formula & case & method & remark & result \\
\hline
normal Si–O bond near the SiO$_2$/SiC interface on the polar faces of the 4H polytype, in interface model 3 & 0.2 Å into the amorphous SiO2 from interface 1, the Si face, (0001), of 4H-SiC against SiO2, total charge 0, reaction: Si-O + H2O → Si-OH + H-O & HSE06 hybrid DFT & one path at one site in one model; a route with other bond changes is lower; an end point may not be fully relaxed; HSE06 and r2SCAN have different tops; not checked against measurements & forward reaction barrier 1.52 eV; backward barrier 1.75 eV \\
trivalent silicon center bonded to one Si and two O atoms near the interface in SiO$_2$-covered Si$_{0.75}$Ge$_{0.25}$(110) strained to match Si & 1.4 Å into the amorphous SiO2 from interface 1, total charge 0, reaction: Si-F + H2O → Si-OH + HF & HISS & one path at one site in one model; an end point may not be fully relaxed; the path dips below its start; the reactants have a lower arrangement; not checked against measurements & forward reaction barrier 0.53 eV; ΔE$_{rxn}$ -0.51 eV \\
a Si dangling bond (backed by two Si and one O) near the interface of HfSiO4 on Si(001) & 0.6 Å into the Si from interface 2, the lower (001) face of Si against HfSiO4, total charge 0, reaction: Si-H + H′2 → Si-H′ + HH′ & r2SCAN meta-GGA & one path at one site in one model; the same calculation in HSE06 missed its lab check & forward reaction barrier 2.04 eV; backward barrier 2.04 eV; ΔE$_{rxn}$ -0.01 eV \\
Si•(O₂Si) dangling bond near the Si(111)/SiO$_2$ boundary & 1.4 Å into the amorphous SiO2 from interface 1, total charge 0, reaction: Si-H + H2O → Si-OH + H2 & RPBE & one path at one site in one model; not checked against measurements & forward reaction barrier 1.58 eV; backward barrier 1.95 eV; ΔE$_{rxn}$ -0.37 eV \\